According to r2SCAN, an O vacancy with added 2 Cl near the interface of SiO2 on Si(001) (model 2) (0.8 Å into the Si from interface 1) (remark: one site in one model; a metastable level in HSE06; the passivant doesn't stay bonded at the defect; the same calculation in HSE06 missed its lab check) has a transition level above valence band of Si (-1/-2) of 0.56 eV.
At the HSE06 level, a Si vacancy with added 2 H near the interface of HfO2/SiO2 on Si(001) (3.0 Å into the Si from interface 1, the upper (001) face of Si against SiO2) (remark: one site in one model; one charge is only metastable; this method missed its lab check) shows a transition level above valence band of Si (+2/+1) of -0.19 eV, a transition level above valence band of Si (+1/0) of -0.05 eV and a transition level above valence band of Si (-1/-2) of 1.44 eV.
According to TASK, N-for-Si substitution near the Si4O5N2/Si(001) interface (7.3 Å into the Si from interface 1) (remark: one site in one model; one charge is only metastable; the same calculation in HSE06 missed its lab check) has a transition level above valence band of Si (+1/0) of -0.11 eV.
At the HISS level, H interstitial near the Al2O3–Si(001) interface (0.2 Å into the amorphous Al2O3 from interface 1, the upper (001) face of Si against Al2O3, bonded to 1 O at charge +1, bonded to 1 Si at charge -1) (remark: one site in one model; a metastable level in HSE06; includes a wider rearrangement of the stack; its rebonding leaves an atom further out short of a bond; not converged with the cell's size; its depth differs with its charge; the same calculation in HSE06 missed its lab check) shows a transition level above valence band of Si (+1/0) of 1.15 eV.